Calculations on Mn on the Mg site in ilmenite-type magnesium metagermanate (1/8 substitution) with r2SCAN yield a substitution energy of 2.35 eV. With HSE06, we obtain for Sn on the Mn site (4-fold site) in cubic Mn7LaO12 (1/14 substitution) (remark: doubtful: it includes the strain energy of another functional's geometry) a substitution energy of 1.63 eV. With PBEsol, we obtain for N on the C site in TlTi2C (space group P6_3/mmc) (1/8 substitution) a substitution energy of -2.06 eV. Calculations on I substituting for Te (site 2 of 3) in Ti2Pt2Se5Te3 (space group P3m1) (1 in 9) with rVV10 yield a substitution energy of 0.28 eV. Calculations on I on the Se site in Sc5CSe4 (space group I4/m) (1/12 substitution) with PET-OMAD-S (machine-learned potential) yield a substitution energy of 2.24 eV. Calculations on Sr on the Na site in Hf2NaN3 (space group P-3m1) (1/4 substitution) with r2SCAN+SOC yield a substitution energy of -0.39 eV. Calculations on Re on the Nb site (6-fold site) in Nb4Ba5O15 (space group P-3m1) (1/4 substitution) with r2SCAN+rVV10 yield a substitution energy of 5.01 eV. Calculations on Al on the In site in Ga3InAs2Sb2 (space group C2) (1/4 substitution) with LDA (remark: doubtful: it includes the strain energy of another functional's geometry) yield a substitution energy of -0.31 eV.